Calculated properties

Q: What does DFT-PBEsol give for Ni3AuSn6 (C2/m)?
A: The atomic volume is 20 Å3/atom.

Q: What does DFT-PBEsol give for a neutral C interstitial defect (Cᵢ) in zirconium titanium nitride Zr₂TiN (Immm, orthorhombic) (36-site supercell, all Δμ = 0 relative to the elemental phases)?
A: The energy of formation is -1.8 eV.